{"compound": "MgScCu4", "space_group": "F-43m", "method": "HSE", "remark": "without LO-TO splitting", "highest zone-center phonon frequency [cm⁻¹]": 283}
{"compound": "Co2N", "space_group": "Pnnm", "system": "+5.4% shear strain between [010] and [100]", "method": "r²SCAN", "remark": "without LO-TO splitting", "highest zone-center phonon frequency [cm⁻¹]": 700}
{"compound": "CuGa2AsS2", "space_group": "I-4m2", "system": "-2% uniaxial strain along [100]", "method": "r²SCAN", "remark": "without LO-TO splitting", "highest zone-center phonon frequency [cm⁻¹]": 355}
{"compound": "Co2CuHf", "space_group": "P4/mmm, #123", "method": "BEEF-vdW", "remark": "without LO-TO splitting", "highest zone-center phonon frequency [cm⁻¹]": 241}
{"compound": "MgHg6Se5Te2", "space_group": "R3m", "method": "SevenNet-l3i5 (machine-learned potential)", "remark": "without LO-TO splitting", "highest zone-center phonon frequency [cm⁻¹]": 262}
{"compound": "CaSnO3", "space_group": "Cmcm", "system": "-1% uniaxial strain along [100]", "method": "r²SCAN", "remark": "without LO-TO splitting", "highest zone-center phonon frequency [cm⁻¹]": 695}
{"compound": "Al3As2GaP2", "space_group": "Amm2, #38", "system": "-0.8% axial strain in the [100] direction", "method": "GGA-PBEsol", "remark": "without LO-TO splitting", "highest zone-center phonon frequency [cm⁻¹]": 418}
{"compound": "H2HgF4", "space_group": "C2/m", "method": "rVV10", "remark": "doubtful: two programs disagree under rVV10; without LO-TO splitting", "highest zone-center phonon frequency [cm⁻¹]": 2571}
{"compound": "tetrachlorosilane", "space_group": "I-43m, #217", "method": "r2SCAN+D3(BJ)", "remark": "without LO-TO splitting", "highest zone-center phonon frequency [cm⁻¹]": 590}
{"compound": "Pb3Sn2SeTe4", "space_group": "I4mm", "system": "+2.4% uniaxial strain along [100], other dimensions held", "method": "PET-OMAD-S (machine-learned potential)", "remark": "without LO-TO splitting", "highest zone-center phonon frequency [cm⁻¹]": 116}
{"compound": "In2Li2S3Se", "space_group": "C2, #5", "method": "PET-MAD-S 1.6 (machine-learned potential)", "remark": "without LO-TO splitting", "highest zone-center phonon frequency [cm⁻¹]": 370}
{"compound": "AlGa2Ni2", "space_group": "P-3m1, #164", "system": "+1% biaxial strain parallel to (0001), zero out-of-plane strain", "method": "HSE", "remark": "without LO-TO splitting", "highest zone-center phonon frequency [cm⁻¹]": 336}
{"compound": "CaSe3TeZn3", "space_group": "R3m, #160", "method": "GGA-PBEsol", "remark": "without LO-TO splitting", "highest zone-center phonon frequency [cm⁻¹]": 258}
{"compound": "Ru3Si4W", "space_group": "R3, #146", "method": "PET-MAD-S 1.6 (machine-learned potential)", "remark": "without LO-TO splitting", "highest zone-center phonon frequency [cm⁻¹]": 416}
{"compound": "CaZn", "space_group": "Cmcm, #63", "method": "HSE", "remark": "without LO-TO splitting", "highest zone-center phonon frequency [cm⁻¹]": 179}
{"compound": "BeLi2SiTe4", "space_group": "I-4, #82", "system": "external pressure of 6 GPa", "method": "r2SCAN+D3(BJ)-ATM", "remark": "without LO-TO splitting", "highest zone-center phonon frequency [cm⁻¹]": 518}
{"compound": "AlAsPY", "space_group": "Cc, #9", "method": "PET-OMat-S (machine-learned potential)", "remark": "without LO-TO splitting", "highest zone-center phonon frequency [cm⁻¹]": 391}
{"compound": "AlYZn4", "space_group": "P6/mmm, #191", "method": "HSE", "remark": "without LO-TO splitting", "highest zone-center phonon frequency [cm⁻¹]": 216}
{"compound": "RuNiZn2", "space_group": "P4/mmm", "system": "on the lattice of FeNiZn2", "method": "SevenNet-0 (machine-learned potential)", "remark": "doubtful: it relaxed to a cell whose proportions differ from the given one's by over 8%; without LO-TO splitting", "highest zone-center phonon frequency [cm⁻¹]": 236}
{"compound": "As4BeMgSi2", "space_group": "I-42m, #121", "system": "with the lattice vectors of BeMgGe2As4", "method": "r²SCAN", "remark": "without LO-TO splitting", "highest zone-center phonon frequency [cm⁻¹]": 474}
{"compound": "O6Pb3Sn", "space_group": "R-3, #148", "method": "PBEsol0", "remark": "without LO-TO splitting", "highest zone-center phonon frequency [cm⁻¹]": 722}
{"compound": "AlV3", "space_group": "P4/mmm, #123", "system": "biaxial ε_∥ = -2.4%, (100) plane", "method": "GGA-PBEsol", "remark": "without LO-TO splitting", "highest zone-center phonon frequency [cm⁻¹]": 350}
{"compound": "Bi2CdSr2", "space_group": "Cmc21, #36", "method": "r²SCAN", "remark": "without LO-TO splitting", "highest zone-center phonon frequency [cm⁻¹]": 144}
{"compound": "NaSbS3", "space_group": "Cmc21", "method": "r2SCAN+D3(BJ)", "remark": "doubtful: it relaxed to a cell whose proportions differ from the given one's by over 8%; without LO-TO splitting", "highest zone-center phonon frequency [cm⁻¹]": 382}